Hf₃Ti₂In (space group Cmmm)
functional: SOGGA
remark: doubtful: it includes the strain energy of another functional's geometry
ΔHf: -0.08 eV per atom

Ga2TeSe (space group C2/m), sheet, 1 layer
functional: MS0
remark: doubtful: it includes the strain energy of another functional's geometry
ΔHf: -0.44 eV per atom